Calculated properties

| crystal | space group | case | measured | theory | remark | γ_surf [J/m²] |
|---|---|---|---|---|---|---|
| ZrNb3C4 (01-15) surface | R-3m, #166 | - | - | PBEsol | - | 2.29 |
| NaZr3Te6 | P-3m1 | (0001) surface | - | rev-vdW-DF2 | - | 0.21 |
| ScPtSn | P-62c | (10-10) surface | - | r2SCAN | - | 1.38 |
| Ir4Si5 | P21/m | (10-1) surface | - | r2SCAN+rVV10 | - | 2.16 |
| ZnSnBi2 | I-42d | (110) surface | - | r2SCAN | - | 0.41 |
| HfTa2C (110) surface | Cmmm, #65 | - | - | r2SCAN+rVV10 | - | 3.14 |
| RhTe7Se32 (011) surface | P1, #1 | - | - | r2SCAN+rVV10 | perhaps lowered by a distortion | 0.23 |
| Ba2InNbO6 | Fm-3m | (210) surface | - | r2SCAN | - | 1.30 |
| Ba2Ni3N2 (120) surface | Aea2, #41 | - | - | r2SCAN | - | 0.81 |
| Ta6CN2 (0001) surface | P-31m, #162 | - | - | r2SCAN | - | 2.93 |
| Hf2Fe7 | C2/m | (11-1) surface | - | r2SCAN | - | 2.51 |
| Mg5Ag3 (411) surface | I4/mcm, #140 | - | - | r2SCAN | - | 0.94 |
| Cu7Ge3 | C2/m | (510) surface | - | r2SCAN | - | 0.85 |
| AgSn2As3 (021) surface | Cc, #9 | - | - | RPBE | - | 0.27 |
| ScPtCd (011) surface | Cmcm, #63 | - | - | r2SCAN | - | 1.13 |
| A15 niobium-germanium (100) surface | - | - | - | r2SCAN | - | 2.18 |
| Pd5Te6 (131) surface | C2/m, #12 | - | - | r2SCAN | - | 0.34 |
| Y5Ti3N8 | R-3m | (01-12) surface | - | r2SCAN | - | 1.06 |
| Bi3SbSe6 (11-20) surface | R3m, #160 | - | - | r2SCAN+rVV10 | - | 0.56 |
| Pd2AuTe6 (2-1-11) surface | P-31m, #162 | - | - | optB86b-vdW | - | 0.49 |
| K4SnSe4 (100) surface | Pnma, #62 | - | - | r2SCAN+rVV10 | - | 0.28 |
| Cu2ZnGeTeSe3 (100) surface | Cm, #8 | - | - | r2SCAN+rVV10 | - | 0.56 |
| cubic Laves phase lanthanum dialuminide (331) surface | Fd-3m, #227 | - | - | r2SCAN+rVV10 | - | 1.27 |
| PtSe (110) surface | P42/mmc, #131 | - | - | r2SCAN+rVV10 | - | 1.03 |
| MoIn3Al8Sb12 (1-32) surface | P1, #1 | - | - | r2SCAN+rVV10 | - | 0.68 |
| δ-FeAl3Si2 (100) surface | Pbcn, #60 | spin polarization neglected | - | PBEsol | - | 1.53 |
| BaSrBi3 (101) surface | Pnna, #52 | - | - | r2SCAN+rVV10 | - | 0.50 |
| tetragonal strontium stannate (001) surface | - | - | - | r2SCAN | - | 1.30 |
| ZnTe | F-43m | (331) surface | ZnTe (F-43m): surface energy 0.56 J/m² ((110) face, fracture energy, fracture experiments) | r2SCAN | may be polar | 0.47 |
| BeP2 | I41/amd | (103) surface | - | r2SCAN | - | 1.05 |
| AgZn2AlSe4 (211) surface | I-4, #82 | - | - | r2SCAN | - | 0.51 |
| Sc2Zr3Ge4 (30-2) surface | P21/c, #14 | - | - | r2SCAN | - | 1.59 |